First-principles data

formula  space group  theory  volume [Å³ per atom]
V2ZnB2  P-6m2  GGA-PBE  10.8